Simulation summary

crystal; symmetry; case; method; enthalpy of formation [eV atom⁻¹]
PtIn2; Fm-3m; no spin; DFT (r2SCAN); -0.61